At the HSE12s level, the (0 1 0) surface plane of CsAu2P in Cmcm (d_slab = 7.2 Å) shows a theoretical direct band gap of 1.655 eV.
According to DFT-PBEsol, the (110) surface of Fr2Te3 in Cmc21 (13.9 Å film) has a theoretical direct band gap of 0.730 eV.
According to PBEsol+D3(BJ), the (0 1 0) surface plane of SrSnS2 in P2_1/m (d_slab = 4.1 Å) has a theoretical direct band gap of 1.915 eV.
According to DFT (LDA), a two-dimensional (2D) nanosheet of BiSbTe3 in P2_1/m (1L) has a theoretical direct band gap of 0.994 eV.
According to v2-sregTM, the (0 1 0) surface plane of AcLaS4 in Cm (d_slab = 7.7 Å) has a theoretical direct band gap of 1.794 eV.
According to DFT-HSE06, the (100) surface of BiGaO3 in Pnma (8.4 Å film) has a theoretical direct band gap of 3.499 eV.
At the HSE06+D3 level, a sheet of At in Cmce (2 layers) shows a theoretical direct band gap of 1.683 eV.
At the DFT (LDA) level, Bi2S2Te in R3m shows a theoretical direct band gap of 0.779 eV.
At the rSCAN level, Cs3H2F in I4/mmm shows a theoretical direct band gap of 2.956 eV.
At the r²SCAN+rVV10 level, the (0 1 0) surface plane of Tl4InI5 in Immm (d_slab = 10.3 Å) shows a theoretical direct band gap of 2.303 eV.
According to DFT (LDA), the (11-20) surface of CdZn4SeTe4 in R3m (6.4 Å film) has a theoretical direct band gap of 1.805 eV.
At the HSEsol level, SrSn2Te3 in Immm shows a theoretical direct band gap of 1.065 eV.
At the DFT-HSE06 level, the (1 0 0) surface plane of ordered CdS0.4Te0.6 in Imm2 (d_slab = 6.6 Å) shows a theoretical direct band gap of 2.413 eV.
According to DFT-HSE06, the (1 0 0) surface plane of InAl2As2Sb in I-4m2 (d_slab = 4.2 Å) has a theoretical direct band gap of 2.083 eV.
At the DFT-HSE06 level, the (10-10) surface of CaCuBi in P63mc (4.0 Å film) shows a theoretical direct band gap of 0.700 eV.
At the DFT-r2SCAN level, the (1 0 0) surface plane of MgZn2S3 in Cmc2_1 (d_slab = 17.4 Å) shows a theoretical direct band gap of 3.409 eV.
According to DFT-r2SCAN, ordered Hg0.4Zn0.6S0.8Se0.2 in I-4m2 has a theoretical direct band gap of 1.030 eV.
According to DFT-HSE06, K4ThO4 in C2/m has a theoretical direct band gap of 2.681 eV.
At the optB86b-vdW level, the (100) surface of Be2Y2SiO7 in P-421m (10.9 Å film) shows a theoretical direct band gap of 3.946 eV.
According to DFT-r2SCAN, the (0 0 1) surface plane of Ge5Si in C2/m (10.2 Å film with H-terminated surfaces) has a theoretical direct band gap of 1.726 eV.
According to HSEsol, the (0 0 1) surface plane of cadmium hexafluorozirconate in Fm-3m (d_slab = 16.9 Å) has a theoretical direct band gap of 7.769 eV.
According to DFT-PBEsol, the (11-20) surface of SrPbSe2 in R-3m (4.4 Å film) has a theoretical direct band gap of 2.386 eV.
According to r²SCAN+rVV10+SOC, Ga4AlP4Sb in Cm has a theoretical direct band gap of 1.099 eV.
At the DFT-r2SCAN level, the (0 1 0) surface plane of CsKZnSn in Ama2 (d_slab = 12.3 Å) (remark: doubtful: the gap is so narrow that the bands may be crossed or inverted) shows a theoretical direct band gap of 0.066 eV.
At the HSE12 level, a sheet of Pt3TeS2Se3 in Cm (1 layer) shows a theoretical direct band gap of 2.150 eV.
At the DFT-r2SCAN level, the (100) surface of BeHg3Te4 in I-42m (15.7 Å film) (remark: doubtful: the cells may differ in a second way, such as a distortion that only some of them made, so their differences needn't come from the stated change) shows a theoretical direct band gap of 1.073 eV.
At the HSE06+D3(BJ) level, a two-dimensional (2D) nanosheet of HfSnPtSe6 in R3 (1L) shows a theoretical direct band gap of 2.047 eV and a directional harmonic mean hole mass ⟨1/mh*⟩⁻¹ of 0.307 m0.
At the DFT-HSE06 level, the (0 1 0) surface plane of AgInZrTe3 in P2_1/m (d_slab = 8.2 Å) shows a theoretical direct band gap of 1.242 eV.
At the r²SCAN+D3(BJ)-ATM level, the (1 0 0) surface plane of SnTaO3 in C2 (d_slab = 10.3 Å) shows a theoretical direct band gap of 1.153 eV.
According to HISS+SOC, the (001) surface of In2HfCl2Br4 in C2/m (17.9 Å film) has a theoretical direct band gap of 4.146 eV.
According to HLE17, a two-dimensional (2D) nanosheet of VNICl3 in P-1 (number of layers: 2) has a theoretical direct band gap of 1.232 eV.
At the DFT-HSE06 level, the (11-20) surface of Sc2Te3 in R-3 (7.0 Å film) shows a theoretical direct band gap of 1.855 eV.